Calculated properties

TiCoCu [#107]; r2SCAN; lattice parameter a: 3.067 Å; unit cell dimension c: 8.132 Å; ρ: 7.395 g/cm3; mean NN distance: 2.527 Å; shortest Cu–neighbor distance in the first coordination shell: 2.556 Å; maximum first-shell bond length around copper: 2.714 Å
Ga4Al3InAs6Sb2 [#8], [100] axis strained uniaxially by -1.2%; HSE06; lattice parameter a: 14.15 Å; unit cell dimension b: 8.304 Å; unit cell dimension c: 8.268 Å; ρ: 4.871 g/cm3; mean NN distance: 2.499 Å; shortest Sb–neighbor distance in the first coordination shell: 2.586 Å